Within r²SCAN, F in fcc Rh (at the Σ7 (321)[-111] STGB) (on Rh sites, solute coverage 3.7 atoms/nm²) (remark: the solute changed the boundary's structure) is found to have a nearest-neighbor F-Rh distance (shortest) of 2.10 Å, a Q_Bader of solute F of -0.68 e and an increase in normal expansion over the pure, solute-free grain boundary of -0.03 Å.